Calculated properties

We ran HSE06-D3(BJ)//r²SCAN+rVV10 on the reaction N-H* + AlMe2(OiPr) → N-AlMe(OiPr)* + CH4 (first ligand exchange) on β-Si3N4(0001) bearing 6.0 NH2 groups and 6.0 NH groups per nm² (surface cell area 1.50 nm²) (remark: r2SCAN+rVV10 missed its lab check on barriers) and found that its activation barrier (from the adsorbed state) is 1.43 eV, its transition-state energy (relative to the separated reactants) is -0.46 eV and its reverse barrier (from the adsorbed products) is 1.25 eV. We ran rev-vdW-DF2//r²SCAN+rVV10 on the reaction PhNMe2 → C8H10N* + H* (by C-H scission; PhNMe2 = N,N-dimethylaniline) on pristine Ru(0001) (1.01 nm² surface unit cell) (remark: r2SCAN+rVV10 missed its lab check on barriers) and found that its activation barrier (from the adsorbed state) is 0.73 eV and its transition-state energy (relative to the separated reactants) is -2.39 eV. When the etch step (*Si)2SiF2 + HF(g) → (*Si)SiF3 + *SiH (HF breaking the Si-Si back bond; once the site has reacted with 1 HF) on Si(111):H with one H per top Si (surface unit cell of 1.15 nm²) is calculated with RPBE//r²SCAN+rVV10 (remark: r2SCAN+rVV10 missed its lab check on barriers), the activation barrier (from the adsorbed state) is 1.46 eV, the transition-state energy (relative to the separated reactants) is 1.39 eV and the reverse barrier is 2.11 eV. We ran r²SCAN+rVV10 on the reaction pyridine → C5H4N* + H* (by C-H scission) on pristine Cu(111) (0.88 nm² surface unit cell) (remark: this method missed its lab check on barriers) and found that its activation barrier (from the adsorbed state) is 1.07 eV and its transition-state energy (relative to the separated reactants) is 0.09 eV. When the reaction O-[C4H12NSi]* + MoOCl4 → O-MoCl4(O[C4H12NSi])* at a full inhibitor layer of bis(dimethylamino)dimethylsilane (bound by SiMe2(NMe2)2 + H* → SiC4H12N* + C2H7N; 2.1 per nm²), less one molecule per cell, on amorphous SiO2 with 4.1 OH per nm² (1.45 nm² cell) is calculated with r²SCAN+rVV10 (remark: not checked against measurements; one patch of a glass that a learned potential made; the adsorbed precursor is ionized, so this holds only at about one per cell; the reference layer relaxed to a lower form; the slab has a lower form), the activation barrier (from the adsorbed state) is 2.30 eV. We ran rev-vdW-DF2//r²SCAN+rVV10 on the reaction NH2* → NH* + H* (decomposition of an adsorbed fragment; the group's H moves to a surface C atom that is bonded to its site) at two bonded surface atoms (Si-NH2 and bare C) on 4H-polytype SiC(11-20) otherwise covered by H (surface cell area 1.07 nm²) (remark: r2SCAN+rVV10 missed its lab check on barriers) and found that its activation barrier is 2.08 eV and its reverse barrier is 1.66 eV. When the reaction As-Se + H2O → As-OH + H-Se of one molecule with one As-Se bond in amorphous As2Se3 (at the bond with the lowest transition state found) is calculated with r²SCAN on r²SCAN+rVV10 geometries (remark: barely checked against measurements; a learned potential made the glass; probably about 0.2 eV too low, to judge by coupled cluster on molecules; the molecule may have easier ways to react), the activation barrier (from the molecule's lowest state beside the bond) is 0.64 eV. We ran ωB97M-V//r²SCAN+rVV10 on the etch step PF3(g) → F (on 3 Sr and 1 Ti) + PF2 (on 1 O and 2 Sr) (PF3 breaking its P-F bond) on SrO termination of the clean tetragonal SrTiO3(001) surface (surface unit cell of 1.21 nm²) (remark: not checked against measurements; the path starts from an adduct; the saddle covers only a later part of the step; the saddle may be that of another motion) and found that its activation barrier (from the start of the path) is 0.09 eV, its transition-state energy (relative to the separated reactants) is -2.76 eV and its overall barrier (largest rise from any state to a later one) is 0.09 eV. When the reaction Cl* + H* → HCl(g) (recombinative desorption) at two bonded surface atoms (Ge-Cl and Ge-H) on Si(110) with H termination away from the reaction site (surface cell area 1.25 nm²) is calculated with RPBE//r²SCAN+rVV10 (remark: r2SCAN+rVV10 missed its lab check on barriers), the activation barrier is 1.76 eV, the reverse barrier (from the adsorbed products) is 0.21 eV and the overall barrier (largest rise from any state to a later one, desorption included) is 1.76 eV. We ran r²SCAN+rVV10 on the ligand transfer F* + Al(CH3)3 → CH3* + AlF(CH3)2, which hands CH3 to a top Hf atom (originally bonded to 5 F and 3 O) on fluorinated (-111) facet of m-HfO2 carrying 18.3 F per square nanometre (surface unit cell of 1.31 nm²) (remark: this method missed its lab check on barriers; a higher saddle may lie on the way; the starting site has a lower form; the surface is metastable, as it has a lower form) and found that its activation barrier (from the adsorbed state) is 0.36 eV, its transition-state energy (relative to the separated reactants) is -0.44 eV, its reverse barrier (from the adsorbed products) is 0.83 eV and its overall barrier (largest rise from any state to a later one, desorption included) is 1.50 eV. We ran rev-vdW-DF2//r²SCAN+rVV10 on the reaction HfCp(NMe2)3 → Hf(NMe2)3* + C5H5* (HfCp(NMe2)3 = (cyclopentadienyl)tris(dimethylamido)hafnium) on pristine Co(0001) (0.84 nm² surface unit cell) (remark: r2SCAN+rVV10 missed its lab check on barriers; crowded by its periodic images; from a constrained structure, not a true saddle) and found that its activation barrier (from the adsorbed state) is 0.61 eV. When the reaction Si-H + NH3 → Si-NH2 + H2 of one molecule with one Si-H bond in hydrogenated amorphous silicon carbonitride (SiCN:H) with 39% H (modelled as Si36N22C28H54) (at one 1.49 Å bond picked as typical, with the attacked Si bonded to 2 H and 2 C, and the leaving H to 1 Si) is calculated with rev-vdW-DF2 on r²SCAN+rVV10 geometries (remark: barely checked against measurements; the glass is a bond-switching model; probably about 0.2 eV too low, to judge by coupled cluster on molecules), the activation barrier (from the molecule's lowest state beside the bond) is 2.02 eV.